Computed values

compound; symmetry; system; theory; remark; result
4H-SiC; P63mc; Ge on Si's site next to Si on C's site, on the hexagonal site of Si and the quasi-cubic site of C, net spin 1 μB at charge +1 and 0 μB at charge 0; DD-r²SCAN; "the same atoms are lower as another defect; such barriers missed their lab check, and real ones can be far lower"; Marcus barrier height for hole trapping at the defect with charge 0 0.01 eV
beta-Ga₂O₃; -; vacancy–N complex (V_O–N_O), first O site 4-coordinate by Ga, mean 2.01 Å, second O site 3-coordinate by Ga, mean 1.87 Å, spin-only moments 1 μB (charge 0) and 0 μB (charge -1), charge 0 in a higher-lying local minimum; r2SCAN; "one charge is never the lowest (negative U); the host also self-traps holes; such barriers missed their lab check, and real ones can be far lower"; Marcus barrier height for hole trapping at the defect with charge -1 0.02 eV
ordered Hf₀.₅Zr₀.₅O₂; Pc; oxygen divacancy (V_O–V_O), on the O site with 2 Hf + 1 Zr neighbours at a mean 2.11 Å and the O site with 2 Hf + 2 Zr neighbours at a mean 2.19 Å, net spin 0 μB at charge +2 and 1 μB at charge +1; r2SCAN; "a lower electronic state was found; other motions may carry the capture; the host also self-traps holes; such barriers missed their lab check, and real ones can be far lower"; Marcus barrier height for hole trapping at the defect with charge +1 0.83 eV
alpha-quartz SiO₂; -; vacancy–Zr complex (V_O–Zr_Si), total magnetization (μB): 0 for q = +2, 1 for q = +1, metastable minimum for q = +1; HSE06; "it has rearranged away from the named sites; one charge is never the lowest (negative U); an unsure charge correction; other motions may carry the capture; one vibration describes it poorly; such barriers missed their lab check, and real ones can be far lower"; Marcus barrier height for electron trapping at the defect with charge +2 0.44 eV
diamond cubic Si; Fd-3m; Te–Se complex (Te_Si–Se_Si), total spin moment of 0 μB in the +2 charge state and 1 μB in the +1 charge state; HSE06; such barriers missed their lab check, and real ones can be far lower; Marcus barrier height for electron trapping at the defect with charge +2 0.78 eV
beta-Si₃N₄; -; H–Mg complex (Hᵢ–Mg_Si), total magnetization (μB): 1 for q = 0, 0 for q = -1, metastable minimum for q = -1; HISS; such barriers missed their lab check, and real ones can be far lower; Marcus barrier height for hole trapping at the defect with charge -1 0.03 eV
wurtzite AlN; P6₃mc; substitutional C on the Al site (C_Al), total spin moment of 1 μB in the +2 charge state and 0 μB in the +1 charge state; r2SCAN; "other motions may carry the capture; one vibration describes it poorly; one charge would lose its carrier to a band; from an extrapolated curve; such barriers missed their lab check, and real ones can be far lower"; Marcus barrier height for electron trapping at the defect with charge +2 1.85 eV